Calculated properties

When Cu₂AgNi (space group P4mm) is calculated with MACE-MPA-0 (machine-learned potential), the wavenumber of the lowest-lying optical phonon at the Brillouin zone centre (negative if imaginary) is 96.84 cm⁻¹.
We ran Stillinger-Weber (force field) on Zn5SeTe4 (space group I-4) and found that its wavenumber of the lowest-lying optical phonon at the Brillouin zone centre (negative if imaginary) is 82.47 cm⁻¹.
We ran SevenNet-l3i5 (machine-learned potential) on Cd₅SeTe₄ (space group R3m) and found that its wavenumber of the lowest-lying optical phonon at the Brillouin zone centre (negative if imaginary) is 20.23 cm⁻¹.
When Ga₂TeSe (space group P3m1) is calculated with PBE+D3(BJ), the wavenumber of the lowest-lying optical phonon at the Brillouin zone centre (negative if imaginary) is 19.98 cm⁻¹.